DFT results

| Compound | Symmetry | Theory | E_mix (ref. Ca2SnS3 and Ca2SnSe3, both Immm) [meV/atom] |
|---|---|---|---|
| monoclinic Ca2S2SeSn | C2 | LDA | 7.688 |